Calculated properties

Ga₅Ba₄LiSe₁₂ in P4̄2₁c by optB88-vdW → enthalpy of formation -1.3 eV atom⁻¹
CrB-type PtZr by HSE06+D3 → enthalpy of formation -1.2 eV atom⁻¹; vs lab value: formation enthalpy -190 kJ/mol
LuCo3 in R-3m by RPBE → enthalpy of formation -0.2 eV atom⁻¹
perovskite CoRbF₃ by rev-vdW-DF2 → enthalpy of formation -2.3 eV atom⁻¹